We ran r2SCAN on r2SCAN+rVV10 geometries on 2H-stacked WSe2 (P63/mmc) in which tin substitutes for 4.17% of the tungsten atoms (impurity density 6.7×10²⁰ cm⁻³) (bulk layered host, neutral dopant superlattice, pristine r2SCAN+rVV10 lattice constants, dopant site symmetry -6m2, without spin-orbit coupling) (remark: not checked against measurements; another form is close in energy, and other methods may prefer it) and found that its energy of the conduction-band valley on the K→H line at 0.25 of its length relative to the CB minimum, undoped host is 0.255 eV, its Δ energy of the conduction valley 0.25 of the way from K to H above the CBM, doped vs. undoped is -0.036 eV and its depth of the K hole valley below the top of the valence band in the undoped host is 0.225 eV.
When 2H-WSe2 (P63/mmc) with Br on 1% of the Se sites (3.2×10²⁰ cm⁻³) (bulk layered crystal, periodic array of neutral dopants, at the undoped r2SCAN+rVV10 lattice, no spin-orbit coupling) is calculated with LAK on r2SCAN+rVV10 geometries (remark: not checked against measurements), the energy of the conduction-band valley on the K→H line at 0.25 of its length relative to the CB minimum, undoped host is 0.260 eV, the Δ energy of the conduction valley 0.25 of the way from K to H above the CBM, doped vs. undoped is 0.020 eV, the depth of the K hole valley below the top of the valence band in the undoped host is 0.223 eV and the Δ(E_VBM − E_K) of the valence valley at K on doping is -0.006 eV.
We ran TASK on r2SCAN+rVV10 geometries on the 2H polytype of MoSe2 (P63/mmc) with oxygen replacing 6.25% of the selenium (2.0×10²¹ dopant atoms per cm³) (layered bulk, periodic dopants (q = 0), undoped r2SCAN+rVV10 cell, w/o SOC) (remark: not checked against measurements) and found that its energy of the conduction-band valley on the K→H line at 0.25 of its length relative to the CB minimum, undoped host is 0.033 eV, its Δ energy of the conduction valley 0.25 of the way from K to H above the CBM, doped vs. undoped is -0.249 eV, its depth of the K hole valley below the top of the valence band in the undoped host is 0.329 eV and its Δ(E_VBM − E_K) of the valence valley at K on doping is 0.210 eV.